Computed values

r2SCAN meta-GGA predicts that B(Al)-V(N) in AlN (lowest-energy configuration for each charge state) (remark: not checked against measurements) has a transition level above valence band (0/-1) of 4.20 eV, a pressure coefficient of the transition level's height above the valence band (0/-1) of 34 meV/GPa and a pressure coefficient of the transition level's depth below the conduction band (0/-1) of 8 meV/GPa.

HSE06 hybrid DFT predicts that N(Si) in zinc-blende SiGe (chemically ordered alloy, most stable configuration at every charge state) (remark: not checked against measurements) has a transition level above valence band (+1/0) of 0.49 eV, a pressure coefficient of the transition level's height above the valence band (+1/0) of 3 meV/GPa and a pressure coefficient of the transition level's depth below the conduction band (+1/0) of -21 meV/GPa.

r2SCAN meta-GGA gives Rh(i) in m-HfO2 (total spin moment of 1 μB in the 0 charge state and 0 μB in the -1 charge state) (remark: one charge is never the lowest (negative U); this method missed its lab check) a transition level above valence band (0/-1) of 3.15 eV and a transition level below conduction band (0/-1) of 1.44 eV.

DD-RSH-CAM gives P(B) in cubic BAs [F-43m, No. 216] a transition level above valence band (+2/+1) of 0.90 eV, a transition level below conduction band (+2/+1) of 0.89 eV, a transition level above valence band (+1/0) of 1.29 eV and a transition level below conduction band (+1/0) of 0.50 eV.